Q: What does DFT-LDA give for MnCoNi2 (space group Pmmm) (remark: not the ground state)?
A: The average Fermi velocity is 1.824 10⁵ m/s, the spin polarization near E_F is 6.10 % and the maximum atom-resolved spin moment is 1.603 μ_B.

Q: What does DFT (PBEsol) give for hcp Re (space group P63/mmc) (remark: doubtful)?
A: The average Fermi velocity is 5.008 10⁵ m/s.

Task: estimate the DFT (PBE) result for Nb2CN (space group P3m1) (remark: doubtful).
Answer: average Fermi velocity 3.399 10⁵ m/s

Task: estimate the r2SCAN meta-GGA result for NbRu2Ti (space group Fm-3m).
Answer: average Fermi velocity 3.587 10⁵ m/s